Computed values

the InI₂⁺ + F + 2e⁻ channel in electron ionization of gaseous InFI₂ was studied in r2SCAN-D4//ωB97X-D3(BJ) (remark: not checked against measurements), where its minimum energy thermochemically required for the reaction at 0 K equals 11.89 eV.

Within r2SCAN+rVV10, an inhibitor layer of acetylacetone (enol) (bound by Hacac → C5H7O2* + ½ H2) on W(110) (clean surface) (1.48 nm² cell, 0.7 molecules per nm²) (remark: this form may be reached only by further steps) is found to have an average C-W bond length to the surface of 2.35 Å, an average O-W bond length to the surface of 2.12 Å, a mean Bader charge of the largest adsorbed fragment of a molecule of -1.84 e and a shift in the slab cell's dipole moment on inhibitor coverage, relative to the uninhibited surface (positive end towards vacuum counted as positive) of 0.47 e Å.

The reaction SiH3Me → SiCH5* + H* (SiH3Me = methylsilane) on bare Si(100), with buckled dimers (p(2×2)) (1.18 nm² cell) was studied in rev-vdW-DF2//r2SCAN+rVV10 (remark: not checked against measurements), where its reaction energy from the separated reactants to the adsorbed products equals -1.70 eV.

Tiᵢ in ZnInGaO₄ in R3m, rhombohedral was studied in DFT-HSE06 (remark: a lower state may be missing; the guest may have taken a host atom's site; this method missed its lab check on levels), where its zero-phonon line for hole capture in charge state +3 equals 2.48 eV, its dFC (hole capture, initial charge state +3) equals 1.27 eV, its average phonon energy for hole capture in charge state +3 equals 68 meV, its Huang–Rhys factor (lower bound) for hole capture in the +3 charge state equals 18.6, its classical barrier height Eb for nonradiative h⁺ capture at q = +3 equals 0.29 eV and its free-to-bound emission peak (radiative hole capture, initial q = +3) equals 1.21 eV.

An S atom (bonded to O of the surface; accepting 2 H bonds from O) of adsorbed atomic S on hydroxylated α-Al2O3(0001), with 15.3 bridging OH per nm² (coverage 0.73 per nm²) was studied in r2SCAN+rVV10, where its length of the S-O bond to the substrate equals 1.79 Å, its d_min(H···A) for H-bonds accepted from O equals 2.32 Å and its vertical position with respect to the top non-H surface atom prior to adsorption equals 1.8 Å.

Within r2SCAN+rVV10, the etch step (*O)2SiF2 + CF2(g) → (*O)SiF2-CF2-*O (CF2 inserting into the Si-O back bond; once the site has reacted with 1 HF) on α-cristobalite SiO2(101) with 4.9 F per nm² (1.63 nm² cell) (remark: so low a frequency is only rough) is found to have a TS imaginary frequency (lower bound) of 196 cm-1.

Within rev-vdW-DF2, the reaction CCCCHO* + O* → CCCCO* + OH* on the Ru(10-11) surface is found to have a C–H distance in the transition state, breaking bond of 1.53 Å, a TS H···O distance (bond formation) of 1.14 Å, a transition-state imaginary-mode wavenumber with immobile slab atoms, sign dropped of 1169 cm-1, a net QTAIM charge on the adsorbate in the transition state of -1.58 e and a zero-point energy correction to the forward activation energy of -0.19 eV.

the aqueous cleavage of the Si-Cl bond of Si(OSiH3)2(OH)-Cl (a cluster model of SiO2 with leftover Cl) by water (helped by HF) (3 further explicit waters, etchant at 1 mol/L, associative path) was studied in ωB97M-V/SMD//B3LYP-D4 (remark: this method missed its lab check), where its gas-phase electronic energy component of the Gibbs free energy of activation at 25 °C equals -14.8 kJ/mol, its implicit-solvent correction to the activation free energy at 25 °C equals -6.5 kJ/mol, its zero-point energy contribution to the Gibbs free energy of activation at 25 °C equals 8.6 kJ/mol, its thermal enthalpy correction to ΔG‡ (excluding ZPE) at 25 °C equals -2.4 kJ/mol and its contribution of the entropy of activation to ΔG‡ at 25 °C (−TΔS‡) equals 62.2 kJ/mol.

The reaction HCl(g) → Cl(surface) + 1/2 H2(g) on initially clean β-Si₃N₄(10-10) with 13.6 Cl/nm² adsorbed (1.32 nm² cell) was studied in r2SCAN+rVV10 (remark: not checked against measurements; a rebuilt layer, which a real surface needn't reach), where its mean differential reaction energy over the range from zero to this coverage equals -0.02 eV.

GaAs in F-43m, cubic (in shear on (001) along [100], other stresses relaxed) was studied in DFT-r2SCAN, where its E_strain at shear strain γ = 21% equals 178.6 meV atom⁻¹, its E_strain at shear strain γ = 24.5% equals 235.9 meV atom⁻¹, its E_strain at shear strain γ = 28% equals 296.7 meV atom⁻¹, its E_strain at shear strain γ = 29.9% equals 330.8 meV atom⁻¹, its E_strain at shear strain γ = 31.5% equals 359.4 meV atom⁻¹ and its E_strain at shear strain γ = 33.2% equals 390.8 meV atom⁻¹.

Within r2SCAN+rVV10, one nickel atom on an unsupported 1T-phase HfSe₂ monolayer with one selenium vacancy on the upper side (where it lands from below) (remark: this method missed its lab check) is found to have an atom height above the monolayer mid-plane of -1.09 Å.

Within r2SCAN+rVV10, B-substituted wurtzite AlN (16.7% of all cation sites) with substitution limited to every second c-plane cation layer (stress-free, Al40B8N48 cell, uniform polarization reversal through the layered hexagonal structure) is found to have a Ps = ΔP/2 along the c axis of 144.6 μC/cm2, a mean anion travel with respect to the cation sublattice of 1.174 Å and an effective charge of an anion over its travel of -2.98 e.